amorphous oxide with a metal composition of In:Ga:Zn = 1:4:1, Zn atom (bonded to 5 O at 1.94 to 2.39 Å), defect-free, quenched sample 8 by LAK on r²SCAN geometries (remark: such values missed their lab check; a learned potential made the glass) -> quadrupole coupling C_Q of ⁶⁷Zn -17.9 MHz
polar orthorhombic (Pca21) HfO2 with Sr on 6.25% of the cation sites and compensating vacancies on 3.12% of the O sites, (111) film at -2% biaxial strain, one quasi-random Hf30Sr2O62 cell, uniform polarization reversal with the polar and spacer layers swapping roles by DFT-r2SCAN (remark: not checked against measurements) -> switching barrier 73.5 meV per formula unit, energy of the reversed state relative to the start, with the dopants left in place 64.7 meV per formula unit, spontaneous polarization (half the charge switched along c) 45.9 μC/cm²
surface-hydroxylated α-Al$_{2}$O$_{3}$(0001) with bridge-bonded OH at an areal density of 15.3 nm⁻², band of the O-H stretch of OH bonded to two Al (the lower in wavenumber of 2 such; one mode per cell) at the reacting site before the step O-H* + Si(nPr)Cl3 → O-Si(nPr)Cl2* + HCl, 1.4 nm² cell by rev-vdW-DF2 (remark: not checked against measurements) -> infrared intensity (per cell, field normal to the surface) 6.2 km/mol
wurtzite GaN (space group P63mc), Ge on Ga's site next to Li on Ga's site, in its lowest form at each charge by DD-r²SCAN (remark: not checked against measurements) -> transition level above valence band (0/-1) 1.09 eV, pressure coefficient of the transition level's height above the valence band (0/-1) -8 meV/GPa, pressure coefficient of the transition level's depth below the conduction band (0/-1) 46 meV/GPa
free-standing Hf$_{0.5}$Zr$_{0.5}$O$_{2}$ slab (parent phase: non-polar orthorhombic Pbcn, orientation: (100), cation layers: 6), indexed on a 4.9 × 5.7 × 5.2 Å cell, Hf and Zr in alternate planes, with 1 × (O replaced by 2 F) on each face per 30 Å² cell by r²SCAN+rVV10 (remark: not checked against measurements) -> mean cation Bader charge in cation layer 1 (counted from the surface, mean of both faces) 2.67 e, mean cation Bader charge in cation layer 2 (counted from the surface, mean of both faces) 2.68 e, mean cation Bader charge in cation layer 3 (counted from the surface, mean of both faces) 2.68 e
amorphous oxide with a metal composition of In:Ga:Zn = 5:1:3, O atom (bonded to 3 In and 1 Zn; 2.98 Å from the defect) at an O vacancy (charge +2; the missing O was bonded to 2 In and 2 Zn; nearest metals In at 2.1 Å, Zn at 2.4 Å, In at 2.6 Å, Zn at 2.8 Å and Zn at 2.8 Å) by DFT-r2SCAN (remark: such values missed their lab check; a learned potential made the glass; includes a lasting rearrangement of the glass) -> quadrupole coupling C_Q of ¹⁷O -1.82 MHz, field-gradient asymmetry η 0.51
clean strained-Si (001) surface (2×1, +3.0% in-plane strain), neutral N atom on Si's site, 2.51 nm² cell by rev-vdW-DF2//r²SCAN+rVV10 (remark: r2SCAN+rVV10 missed its lab check; a bare dimer is flat rather than buckled in some state; a structure isn't fully relaxed; includes a rearrangement of the surface; on this stretched face a flat dimer may be lower) -> segregation energy from the ninth atomic layer to the top atomic layer (negative if favourable) -2.29 eV, segregation energy from the ninth atomic layer to the fourth atomic layer (between the dimer rows) (negative if favourable) 0.03 eV, segregation energy from the ninth atomic layer to the fourth atomic layer (under a dimer row) (negative if favourable) -1.75 eV
aqueous cleavage of the Ga-O bond of Ga(OH)2(H2O)-OIn(OH)2(H2O) (a cluster model of an oxide of In, Ga, Zn or Sn, such as IGZO or ITO) by HF2⁻, 3 further explicit waters, etchant at 1 mol/L, a path on which the metal first binds the new group by ωB97M-V/C-PCM//B3LYP-D4 (remark: this method missed its lab check; includes the metal's uptake of water; the metal may hold too few waters; forms with a further bridge, which can be much lower, were left out) -> Gibbs energy of the first intermediate relative to the separated reactants (with the bond whole and a new group other than water on the metal, 25 °C) -78.2 kJ/mol, Gibbs energy of the second transition state relative to the separated reactants (Ga-F forms, 25 °C) -62.4 kJ/mol, Gibbs energy of the second intermediate relative to the separated reactants (with the bond whole and a new group other than water on the metal, 25 °C) -91.4 kJ/mol
a shorted capacitor of tetragonal (P4mm) BaTiO3 (001) between O-ended RuO2(110) electrodes, 11 cation planes thick, ending in TiO2, rutile RuO2 strained to fit the film, abrupt single-domain model, polarity named as it started, planes counted from the interface that the polarization points away from by r²SCAN+rVV10 (remark: not checked against measurements; the film didn't stay uniform, so its phase and any polarization are only the starting ones) -> mean cation Bader charge in cation plane 7 2.28 e, mean cation Bader charge in cation plane 8 1.56 e, mean cation Bader charge in cation plane 9 2.28 e, mean cation Bader charge in cation plane 10 1.57 e, mean cation Bader charge in cation plane 11 2.22 e
bixbyite In$_{2}$O$_{3}$ (space group Ia$\bar{3}$, #206), Mg-N pair (MgIn–NO), charge +2, spin 1, on the In site with 6 O at a mean 2.19 Å, about C1 symmetry, nucleus: In with 5 O at 2.09 to 2.19 Å and 1 N at 2.55 Å, 2.55 Å from the atom with the most spin by DD-PBE0 on HSE06 geometries -> quadrupole coupling eQVzz/h of ¹¹⁵In 282 MHz, net spin on the atom (in its Voronoi cell) 0.017 electrons
bare AlN(10-10), ordered monolayer of the alcohol C4H10O (R-OH → RO* + H*, R = butyl, H* on a surface anion), 4.32 molecules per nm², 2 per cell by r²SCAN+rVV10 on rev-vdW-DF2 geometries (remark: this kind of calculation missed its lab check; such changes were mostly too negative) -> change in work function on coating (the step in the vacuum level, with no band bending) -0.12 eV
isolated Co adatom on Mo(110) with 25% Mg in the top layer by transition-state theory on r²SCAN+rVV10 (remark: not checked against measurements; functionals disagree on its spin; the added element's arrangement is assumed) -> rate per path of hopping in the easiest direction (25 °C) 4.4e-05 s⁻¹, rate per path of hopping in the easiest direction (100 °C) 0.13 s⁻¹, rate per path of hopping in the easiest direction (250 °C) 1200 s⁻¹, rate per path of hopping in the easiest direction (400 °C) 180000 s⁻¹
amorphous oxide with a metal composition of In:Ga:Zn = 2:3:1, Ga atom (bonded to 4 O at 1.81 to 1.92 Å), defect-free, quenched sample 7 by r²SCAN with semicore states (remark: such values missed their lab check; a learned potential made the glass) -> quadrupole coupling C_Q of ⁷¹Ga 16.9 MHz
InGaZnO4 (space group P2/m), Co on Ga's site, Ga and Zn ordered in rows, charge -1, spin 3/2, about Cs symmetry, nucleus: O with 1 Co at 2.02 Å and 3 In at 2.16 to 2.19 Å, 2.02 Å from the atom with the most spin by DFT-HSE06 -> principal ¹⁷O hyperfine value (smallest in size) -12.5 MHz, principal ¹⁷O hyperfine value (middle in size) -12.7 MHz, principal ¹⁷O hyperfine value (largest in size) -18.8 MHz, core-polarization part of the isotropic ¹⁷O hyperfine coupling 1.65 MHz
amorphous InZnO_x (In/Zn = 2/1), O atom (bonded to 4 In; to 3 In without the defect; 2.63 Å from the defect) at an O vacancy holding two H (charge +2; as one H on metal and a hydroxyl; the missing O was bonded to 3 In and 1 Zn; nearest metals In at 2.1 Å, In at 2.1 Å, In at 2.6 Å, Zn at 2.9 Å and In at 3.2 Å) by DFT-r2SCAN (remark: not checked against measurements; a learned potential made the glass; without the cell's charged background, about 0.2 eV higher per unit of positive charge; with the core hole its sign may differ) -> initial-state O 1s binding-energy shift (relative to its element's mean in the defect-free film) 0.31 eV, initial-state O 1s binding-energy shift (relative to the same atom without the defect) 0.30 eV
fluorinated anatase TiO$_{2}$ (001) surface bearing 4.7 terminal F/nm², etch step *TiF + HF(g) → *TiF-F + H (on 1 O) (HF splitting its H-F bond), 1.28 nm² cell by rev-vdW-DF2//r²SCAN+rVV10 (remark: not checked against measurements; a higher saddle may lie on the way; the saddle covers only a later part of the step; the saddle covers only part of the step) -> reverse barrier 0.68 eV
rhombohedral perovskite LaAlO$_{3}$, Au interstitial (Au$_{i}$) by DFT-r2SCAN -> distance from the Au atom to its nearest neighbour, O (charge +3) 1.97 Å, distance from the Au atom to its nearest neighbour, O (charge +2) 2.06 Å, distance from the Au atom to its nearest neighbour, O (charge +1) 2.00 Å
Pb adatom on free-standing single-layer 1T-PtSe$_{2}$ with a V_Pt monovacancy, where it lands from below by r²SCAN+rVV10 (remark: this method missed its lab check; the atom pulls one of the sheet's from its place) -> height above the sheet's mid-plane -1.94 Å
aqueous-phase scission of the tantalum–oxygen bond in TaO(OH)$_{2}$-OTaO(OH)$_{2}$ (a molecular model for Ta$_{2}$O$_{5}$) by H$_{3}$PO$_{4}$, 1 further explicit water, etchant at 1 mol/L, a path on which the metal first binds the new group by ωB97M-V/SMD//B3LYP-D4 (remark: this method missed its lab check; the change with temperature is unreliable; the metal has fewer neighbors than in many solids, so may react far more easily than its film; the metal may hold too few waters; ωB97M-V's barriers on metals are below measured ones; forms with a further bridge, which can be much lower, were left out) -> Gibbs energy barrier at 80 °C (largest rise from the reactants or any minimum reached first) 65.0 kJ/mol, log10 of the Eyring rate per bond in s⁻¹ (80 °C, 1 mol/L of etchant) 3.2, Gibbs energy barrier at 160 °C (largest rise from the reactants or any minimum reached first) 66.2 kJ/mol, log10 of the Eyring rate per bond in s⁻¹ (160 °C, 1 mol/L of etchant) 5.0
InGaZnO4 (R3m) with V on 11.1% of the In sites (1.4×10²¹ cm⁻³), crystal with Ga and Zn in separate layers, periodic array of neutral dopants, at the undoped r2SCAN lattice, site symmetry m, no spin-orbit coupling by DFT-r2SCAN (remark: not checked against measurements; another form is close in energy, and other methods may prefer it; the relaxation didn't fully converge) -> mean energy of the third-lowest majority-spin V d level in the conduction band (above the valence band edge) 5.33 eV, bottom of the third-lowest majority-spin V d level in the conduction band (above the valence band edge) 4.89 eV, top of the third-lowest majority-spin V d level in the conduction band (above the valence band edge) 5.59 eV, filling of the third-lowest majority-spin V d level in the conduction band 0.0 %, share on V of the third-lowest majority-spin V d level in the conduction band 43 %
Co3 supported on trimethylsilylated α-cristobalite SiO$_{2}$(101) with OSiMe3 and OH surface densities of 2.4 and 2.4 nm⁻², respectively, lowest flat-lying form by r²SCAN+rVV10 (remark: may include a change of the surface itself; an atom lies within the surface; the flat form isn't level) -> shortest Co-Co distance within the cluster 2.17 Å, shortest distance to a surface H atom 1.82 Å, net Bader charge on the cluster 0.31 e, net Hirshfeld spin moment on the cluster 5.2 μB, adhesion energy against the free cluster frozen in this shape (positive if bound) 1.74 eV
clean Cu(111) surface, Al atom (in CH3Al; bonded to C, and to 3 Cu of the surface) of the adsorbed product of the step AlMe2* → AlMe* + Me* (earlier: AlMe3 monomer dissociates at its bond to Me), coverage 1.14 per nm² by r²SCAN on r²SCAN+rVV10 geometries (remark: the product may have lower forms) -> Bader charge of Al (ground state) 1.74 e, Bader charge of Al (with the core hole, counting its charge) 0.70 e, adsorbate's gain of Bader electrons with the core hole (which overstates the charge transfer) 1.87
amorphous InGaO_x (In/Ga = 1/5), In atom (bonded to 6 O; 3.76 Å from the defect) at interstitial H (charge +1; as a hydroxyl; nearest metals Ga at 2.3 Å, Ga at 2.5 Å, In at 2.5 Å, Ga at 2.6 Å and Ga at 3.0 Å) by DFT-r2SCAN (remark: such values missed their lab check, which had only other elements; a learned potential made the glass) -> quadrupole coupling C_Q of ¹¹⁵In 165 MHz, field-gradient asymmetry η 0.38
(0001)-oriented wurtzite AlN between shorted (111)-oriented platinum electrodes, 8 cation planes thick, fcc Pt strained to fit the film, abrupt single-domain model, with 1 N removed and 1 O added for each outermost cation at its top interface, polarized toward the top interface by LDA on r²SCAN+rVV10 geometries (remark: not checked against measurements; an electrode reconstructed; an electrode reconstructed in the reference capacitor; includes any change in the interface's reconstruction) -> energy change from the stoichiometric interface (relative to N2 and O2 at 0 K, uncorrected) -2.54 eV per N replaced